Calculated properties

| crystal | space group | functional | min. Rb–1NN distance [angstrom] | d$_{max}$ from Rb to its first coordination shell [angstrom] |
|---|---|---|---|---|
| monoclinic Rb$_{2}$H$_{2}$Te | C2/c, no. 15 | r²SCAN | 3.476 | 4.405 |